Computed values

Formula  System  Method  Remark  Energy of the final state relative to the neutral passivated site alone and an electron at the conduction edge of In0.5Ga0.5As [eV]
threefold-coordinated As with a dangling bond, bonded to one As, one Ga and one In, near the interface of Al2O3 on the As-terminated In0.5Ga0.5As(001) surface  1.4 Å into the In0.5Ga0.5As from interface 2, the lower As-terminated (001) face of In0.5Ga0.5As against Al2O3, total charge -1, reaction: As-H → H in one of that atom's back bonds  HSE06  one path at one site in one model; an end point may not be fully relaxed; not checked against measurements  1.23